DFT results

compound & symmetry & case & theory & remark & result \\
\hline
formation of the Ir(OH)⁺/OH⁻ ion pair in electron collisions with free Ir(OH)$_{2}$ molecules & - & - & CCSD(T)//ωB97X-D3(BJ) & not checked against measurements; a ground state's spin is unsure & 0 K thermochemical threshold energy 11.00 eV \\
InGaZnO4 (R3m) with Si on 11.1% of the Ga sites (1.4×10²¹ cm⁻³) & - & crystal with Ga and Zn in separate layers, periodic array of neutral dopants, at the undoped r2SCAN lattice, no spin-orbit coupling & TASK on r2SCAN geometries & the same calculation in HSE06 missed its lab check & theoretical ΔE$_{g}$ on doping (host-like band edges) -0.020 eV \\
ordered Hf$_{0.5}$Zr$_{0.5}$O$_{2}$ & P$\bar{1}$ & $\mathrm{Ge_{Zr}}$, ordered alloy & HSE06 & - & d$_{min}$(Ge–O), q = +2 1.83 angstrom; germanium displacement from the lattice site in the +2 charge state 0.46 angstrom; d$_{min}$(Ge–O), q = 0 1.86 angstrom; germanium displacement from the lattice site in the 0 charge state 0.21 angstrom; d$_{min}$(Ge–O), q = -2 1.95 angstrom; germanium displacement from the lattice site in the -2 charge state 0.27 angstrom \\
additional silver atom in the amorphous Na$_{2}$Si$_{2}$O$_{5}$ matrix & - & charge q = +1, average of all cells & r2SCAN & a learned potential made the glass & Bader charge of Ag at the highest-energy point of the migration path 0.65 e; net spin moment at the transition state of migration 0 Bohr magnetons; nearest-neighbor distance of Ag at the transition state of migration 2.28 angstrom; strain energy of the amorphous host at the migration saddle point 1.28 eV \\
bare Ru(0001) surface & - & reaction Ru(EtCp)2 → C14H17Ru* + H* (by C-H scission; Ru(EtCp)2 = bis(ethylcyclopentadienyl)ruthenium) at a full inhibitor layer of pyridine (bound by pyridine → pyridine*; 2.5 per nm²), less one molecule per cell,, 1.57 nm² of surface per supercell & r2SCAN+rVV10 & - & C–H distance between the reacting atoms in the transition state 1.48 angstrom; H–Ru distance between the reacting atoms in the transition state 1.66 angstrom; C–Ru distance between the reacting atoms in the transition state 2.22 angstrom \\
one H atom captured in an O vacancy in a-InGaZnO_x (In:Ga:Zn = 1:3:6) & - & q = 0, d(H–Zn) = 1.73 Å, d(H–Ga) = 1.85 Å, d$_{min}$(H···O) = 2.55 Å & r2SCAN & a learned potential made the glass & net Bader charge of H -0.46 e \\
the gas-phase dissociative electron attachment e⁻ + C2F6 → C2F5⁻ + F & - & parent molecule: hexafluoroethane & ωB97M-V//ωB97X-D3(BJ) & not checked against measurements & 0 K thermochemical threshold energy 3.44 eV \\
isolated neutral Mg–Zr atom pair & - & lowest state identified, atoms colliding head-on, vs. initial relative kinetic energy & scalar-relativistic LDA & not checked against measurements & classical turning point at 1000 eV 0.4966 angstrom; classical turning point at 3000 eV 0.3248 angstrom \\